- Si2GeO6 [C222], -2.4% biaxial strain in the (001) plane: GGA-PBEsol lattice constant a 5.019 Å, lattice constant b 8.830 Å, lattice constant c 5.835 Å, density 2.887 g/cm³, mean distance to the nearest neighbour 1.625 Å, shortest distance from Ge to its first shell of neighbours 1.727 Å
- magnesium metasilicate ilmenite, +3% biaxial strain in the (0001) plane: GGA-PBEsol lattice constant a 4.890 Å, lattice constant c 13.40 Å, density 3.603 g/cm³, mean distance to the nearest neighbour 1.850 Å, shortest distance from Mg to its first shell of neighbours 2.032 Å, longest distance from Mg to its first shell of neighbours 2.204 Å; vs experiment: unstrained MgSiO3 (ilmenite type, R-3): a = 4.728, c = 13.559 Å; unstrained MgSiO3 (ilmenite, R-3): density = 3.81 g/cm³